Crystal  System  Functional  Remark  Result
amorphous-phase GaF3  ligand transfer F* + TiCl4 → Cl* + TiFCl3, which hands Cl to a top Ga atom (originally bonded to 5 F), lateral cell area of 1.39 nm²  RPBE//r2SCAN+rVV10  not checked against measurements; one site of one small amorphous model  energy of the most strongly bound state found (relative to the separated reactants) -0.72 eV; reaction energy (from the most strongly bound state found to the separated products) 0.14 eV
fluorinated wurtzite ZnO(10-10), with 11.9 F per nm²  ligand transfer F* + AlCl(CH3)2 → CH3* + AlFCl(CH3), which hands CH3 to a top Zn atom (originally bonded to 4 F and 1 O), 1.34 nm² cell  HSE06-D3(BJ)//r2SCAN+rVV10  not checked against measurements; the surface is metastable, as it has a lower form  energy of the most strongly bound state found (relative to the separated reactants) -2.56 eV; reaction energy (from the most strongly bound state found to the separated products) 2.22 eV
fluorinated m-HfO2(-111), F areal density 18.3 × 10¹⁴ cm⁻²  ligand transfer F* + AlCl(CH3)2 → Cl* + AlF(CH3)2, which hands Cl to a top Hf atom (originally bonded to 5 F and 3 O), lateral cell area of 1.31 nm²  r2SCAN+rVV10  not checked against measurements; the starting site has a lower form; the surface is metastable, as it has a lower form  energy of the most strongly bound state found (relative to the separated reactants) -1.73 eV
ScF3(100) at its fivefold site  ligand transfer F* + SiCl4 → Cl* + SiFCl3, which hands Cl to a top Sc atom (originally bonded to 5 F), lateral cell area of 1.62 nm²  ωB97M-V//r2SCAN+rVV10  not checked against measurements  energy of the most strongly bound state found (relative to the separated reactants) -1.39 eV; reaction energy (from the most strongly bound state found to the separated products) 0.85 eV
fluorinated (010)-oriented beta-phase Ga2O3, fluorine areal density 11.6×10¹⁴ cm⁻²  ligand transfer F* + GaCl3 → Cl* + GaFCl2, which hands Cl to a top Ga atom (originally bonded to 3 F and 2 O), lateral cell area of 1.37 nm²  RPBE//r2SCAN+rVV10  not checked against measurements; the surface is metastable, as it has a lower form  energy of the most strongly bound state found (relative to the separated reactants) -0.51 eV
fluorinated (0001)-oriented alpha-phase Al2O3, fluorine areal density 10.2×10¹⁴ cm⁻²  ligand transfer F* + SiCl(CH3)3 → Cl* + SiF(CH3)3, which hands Cl to a top Al atom (originally bonded to 2 O and 2 F), lateral cell area of 1.37 nm²  ωB97M-V//r2SCAN+rVV10  not checked against measurements; the starting site has a lower form  energy of the most strongly bound state found (relative to the separated reactants) -1.41 eV; reaction energy (from the most strongly bound state found to the separated products) 1.21 eV